Calculated properties

Within r2SCAN, U2SOTe2 (space group #11) ((2+2) SL) (remark: doubtful: the cell isn't fully relaxed) is found to have a largest local magnetic moment (spin contribution) of 2.168 μ_B.
Within r2SCAN, ScSbIn2O6 (space group #146) ((1+1) SL) is found to have a computed electronic band gap of 2.4 eV.
AlTiW2Ta4 (space group #123) ((1+1) SL) was studied in PET-OMat-S (machine-learned potential), where its V/N equals 17 Å³ per atom.
Within PBEsol, Mg2SiGeO6 (space group #38) ((2+2) SL) is found to have an electron effective mass m* of 0.38 m_0.
AlB2-type HfB2 (space group P6/mmm) was studied in PBEsol, where its heat of formation equals -1.1 eV/atom. When HfB2 (P6/mmm) is measured, the formation enthalpy is -336.1 kJ/mol (298 K).
Within AM05, Pd2NiPtSi2 (space group P-4m2) (1 + 1 superlattice) is found to have a computed electronic band gap of 0.0 eV.
Within LDA, La2Ni2SnSiN2 (space group P4mm) (1 + 1 superlattice) (remark: doubtful: it includes the strain energy of another functional's geometry) is found to have a heat of formation of -1.1 eV/atom.
Within PBEsol, SnS2 (stannic sulfide) (space group #122) is found to have a harmonic average of the effective mass of holes over crystal directions of 0.557 m_0.
HgRu2P (space group Cmcm) was studied in BEEF-vdW (remark: doubtful: it includes the strain energy of another functional's geometry), where its heat of formation equals -0.1 eV/atom.
Within SevenNet-0 (machine-learned potential), In4RhCo (space group #47) ((2+2) SL) is found to have a V/N of 21 Å³ per atom.
Within PBEsol, Ga3BaSi (space group #107) is found to have a DOS within ~0.4 eV of E_F of 0.277 states/eV per atom.
Within N12-SX, body-centered cubic elemental tantalum is found to have a DOS within ~0.4 eV of E_F of 1.068 states/eV per atom.
Within r2SCAN, IrCoTa (space group #51) ((2+2) SL) is found to have a DOS within ~0.4 eV of E_F of 0.586 states/eV per atom.
Within PBEsol, Ir5Mn (space group #65) is found to have a net magnetic moment μ of 0.3 μ_B/atom.
Within EV93, BeHgGe2As4 (space group I-4) is found to have a harmonic average of the effective mass of holes over crystal directions of 0.095 m_0.
Within r2SCAN+D3(BJ), InCu3 (space group #139) is found to have a DOS within ~0.4 eV of E_F of 0.269 states/eV per atom.